Crystal, Symmetry, Case, Theory, Density of states within about 0.2 eV of the Fermi energy [states/eV per atom]
Ti₃Hf₂N₅, R3̄m, +1% biaxial strain in the (0001) plane, GGA-PBEsol, 0.404